Formula	Symmetry	System	Functional	Remark	Defect formation energy [eV]
Sc3P	Pnma	neutral scandium vacancy defect (v_Sc) (14-fold site), 32-atom supercell, Sc-rich conditions	HSE06	doubtful: it includes the strain energy of another functional's geometry	2.9
Mg3MnN3	P3	neutral magnesium antisite on the manganese site (Mg_Mn), 42-site supercell, all Δμ = 0 relative to the elemental phases	r²SCAN	doubtful: it includes the strain energy of another functional's geometry	1.4